Task: estimate the rev-vdW-DF2 result for the solid phase of Mo(C5H5)(CO)3H (molecular crystal, space group P21/c, 4 formula units per primitive cell) (remark: this method missed its lab check on differences between like compounds; this functional's sublimation energies depend on the pseudopotentials).
Answer: static energy of sublimation ΔE_sub, phonons and molecular vibrations excluded 85.8 kJ mol⁻¹, heat of sublimation at 298 K 80.4 kJ mol⁻¹, cohesive energy of the crystal relative to unrelaxed molecules 86.7 kJ mol⁻¹ and ΔE_relax (isolated molecule, crystal geometry → optimized geometry) -0.9 kJ mol⁻¹

Task: estimate the rev-vdW-DF2 result for the sublimation In2(dmae)2(Me)4(s) → In2(dmae)2(Me)4(g) (molecular crystal, space group Pccn, 4 formula units per primitive cell) (remark: this method missed its lab check on differences between like compounds; this functional's sublimation energies depend on the pseudopotentials).
Answer: static energy of sublimation ΔE_sub, phonons and molecular vibrations excluded 120.1 kJ mol⁻¹, heat of sublimation at 298 K (approximated as static energy − 2RT) 115.1 kJ mol⁻¹, cohesive energy of the crystal relative to unrelaxed molecules 125.5 kJ mol⁻¹ and ΔE_relax (isolated molecule, crystal geometry → optimized geometry) -5.4 kJ mol⁻¹

Q: What does r²SCAN+rVV10//rev-vdW-DF2 give for solid Cu(C7H11N2)2 (C7H11N2 has SMILES CC([NH-])=CC1=NCCC1) (molecular crystal, space group P-1, 2 formula units per primitive cell) (remark: the same calculation in rev-vdW-DF2 missed its lab check on differences between like compounds)?
A: The static energy of sublimation ΔE_sub, phonons and molecular vibrations excluded is 153.0 kJ mol⁻¹ and the heat of sublimation at 298 K is 146.7 kJ mol⁻¹.

Q: What does r²SCAN+rVV10//rev-vdW-DF2 give for solid Fe(C4H6)(CO)3 (C4H6 has SMILES C=CC=C) (molecular crystal, space group P212121) (remark: the same calculation in rev-vdW-DF2 missed its lab check on differences between like compounds)?
A: The static energy of sublimation ΔE_sub, phonons and molecular vibrations excluded is 79.2 kJ mol⁻¹ and the heat of sublimation at 298 K is 73.7 kJ mol⁻¹.

Q: What does rev-vdW-DF2 give for the sublimation Zn2(C8H18NO)2(Et)2(s) → Zn2(C8H18NO)2(Et)2(g) (C8H18NO has SMILES CC(CC(C)(C)[O-])N(C)C) (molecular crystal, space group P-1, 1 formula unit per primitive cell) (remark: this method missed its lab check on differences between like compounds; this functional's sublimation energies depend on the pseudopotentials)?
A: The static energy of sublimation ΔE_sub, phonons and molecular vibrations excluded is 142.4 kJ mol⁻¹, the heat of sublimation at 298 K is 138.9 kJ mol⁻¹, the cohesive energy of the crystal relative to unrelaxed molecules is 144.5 kJ mol⁻¹ and the ΔE_relax (isolated molecule, crystal geometry → optimized geometry) is -2.1 kJ mol⁻¹.

Task: estimate the r²SCAN+rVV10//rev-vdW-DF2 result for solid C8H5F15Si (SMILES CC[Si](C(F)(F)C(F)(F)F)(C(F)(F)C(F)(F)F)C(F)(F)C(F)(F)F) (molecular crystal, space group P212121, 4 formula units per primitive cell) (remark: the same calculation in rev-vdW-DF2 missed its lab check on differences between like compounds).
Answer: static energy of sublimation ΔE_sub, phonons and molecular vibrations excluded 91.4 kJ mol⁻¹ and heat of sublimation at 298 K (approximated as static energy − 2RT) 86.4 kJ mol⁻¹

Task: estimate the PBE0-D4//rev-vdW-DF2 result for the sublimation 1/2 Ir2(cod)2(OEt)2(s) → IrC10H17O(g) (molecular crystal, space group P2/c, 2 formula units per primitive cell) (remark: the same calculation in rev-vdW-DF2 missed its lab check on differences between like compounds).
Answer: static energy of sublimation ΔE_sub, phonons and molecular vibrations excluded 212.0 kJ mol⁻¹ and heat of sublimation at 298 K (approximated as static energy − 2RT) 207.1 kJ mol⁻¹

Task: estimate the rev-vdW-DF2 result for solid W(C12H10N3)2(NtBu)2 (C12H10N3 has SMILES c1ccc(N=N[N-]c2ccccc2)cc1) (molecular crystal, space group P-1, 2 formula units per primitive cell) (remark: this method missed its lab check on differences between like compounds; this functional's sublimation energies depend on the pseudopotentials).
Answer: static energy of sublimation ΔE_sub, phonons and molecular vibrations excluded 178.4 kJ mol⁻¹, heat of sublimation at 298 K (approximated as static energy − 2RT) 173.4 kJ mol⁻¹, cohesive energy of the crystal relative to unrelaxed molecules 192.0 kJ mol⁻¹ and ΔE_relax (isolated molecule, crystal geometry → optimized geometry) -13.6 kJ mol⁻¹